Calculated properties

[PBEsol on HSE06 geometries] β-Ga2O3 in C2/m, Al on Ga's site next to Mg on Ga's site, charge +1, spin 1, on the Ga site with 6 O at a mean 2.00 Å and the Ga site with 6 O at a mean 2.00 Å, about C1 symmetry, nucleus: Ga with 6 O at 1.93 to 2.11 Å, 2.11 Å from the atom with the most spin (remark: the isotropic part lacks core polarization): Fermi contact term for ⁶⁹Ga = -21.3 MHz, anisotropic part (A∥ − a_iso)/2 of the ⁶⁹Ga hyperfine interaction = 0.20 MHz
[r2SCAN on HSE06 geometries] wurtzite GaN in P63mc, Ca on Ga's site next to Mn on Ga's site, charge 0, spin 3/2, about Cs symmetry, nucleus: Ga with 4 N at 1.92 to 1.97 Å, 3.23 Å from the atom with the most spin, mean of 2 alike (remark: the isotropic part lacks core polarization; in a test radical the isotropic part was over 25% off the all-electron value): Fermi contact term for ⁶⁹Ga = 34.9 MHz, anisotropic part (A∥ − a_iso)/2 of the ⁶⁹Ga hyperfine interaction = 2.24 MHz
[HSE06] gallium monophosphide, Te(P)-Va(Ga) complex, charge -1, spin 1/2, about Cs symmetry, nucleus: Ga with 4 P at 2.33 to 2.39 Å, 5.88 Å from the atom with the most spin, mean of 2 alike (remark: the isotropic part lacks core polarization): Fermi contact term for ⁶⁹Ga = 19.6 MHz, anisotropic part (A∥ − a_iso)/2 of the ⁶⁹Ga hyperfine interaction = 3.35 MHz
[HSE06] gallium monoarsenide, B(Ga)-Va(Ga) complex, charge -2, spin 1/2, about Cs symmetry, nucleus: Ga with 4 As at 2.45 to 2.49 Å, 5.76 Å from the atom with the most spin (remark: the isotropic part lacks core polarization): Fermi contact term for ⁶⁹Ga = 35.7 MHz, anisotropic part (A∥ − a_iso)/2 of the ⁶⁹Ga hyperfine interaction = 5.83 MHz